Computed values

EAM (force field) gives TaWCo6 [P-6m2, hexagonal] (-3% uniaxial strain along [0001]) a volume of 12.0 Å³ per atom.